formula; space group; system; functional; remark; formation energy E_f [eV]
La2Ir3PtSn4; P-4m2; neutral Pt interstitial, 30-atom cell, from the pure elements; DFT (PBEsol); -; 0.5
trigonal Zr6CoSe2; P31m, No. 157; neutral V_Zr defect (11-fold site), 27-atom cell, from the pure elements; r2SCAN meta-GGA; -; 1.8
Rh5GaS8; I-4m2; neutral O interstitial, 28-atom cell, from the pure elements; SevenNet-0 (machine-learned potential); -; -1.0
tetragonal MnAu5Al; P4/mmm, No. 123; neutral Au_Mn defect, 28-atom cell, from the pure elements; r2SCAN+rVV10; -; 0.9
SnGe5; P1; neutral Ge vacancy (site 5 of 10), 36-atom cell, Ge-rich; PET-MAD-S 1.6 (machine-learned potential); -; 2.0
orthorhombic TaNb2; Cmmm, No. 65; neutral Ta_Nb defect (next to 4 Nb and 4 Ta), 24-atom cell, Ta-rich; DFT (PBEsol); -; 0.0
orthorhombic RhNi4CuAl6; Amm2, No. 38; neutral Ni_Al defect (next to 6 Al, 6 Ni and 2 Rh), 24-atom cell, from the pure elements; optB86b-vdW; doubtful: it includes the strain energy of another functional's geometry; 1.1
trigonal La2Au3Zn6; P31m, No. 157; neutral La_Zn defect (8-fold site), 33-atom cell, from the pure elements; BEEF-vdW; doubtful: it includes the strain energy of another functional's geometry; 1.4